Calculated properties

Calculations on a C atom (in C3H9Si; bonded to 3 H and Si; one of 3 alike) of the adsorbed product of the step O-H* + SiMe3(NMe2) → O-SiMe3* + HNMe2 on GaAs(110), with one OH on each top Ga and one H on each top As (coverage 0.74 per nm²) with r2SCAN+rVV10 (remark: the surface is metastable, as it has a lower form; the product may have lower forms) yield a bond length C-H of 1.09 Å, a bond length C-Si of 1.87 Å and a height above the adsorbate-free surface's top heavy atom of 2.0 Å.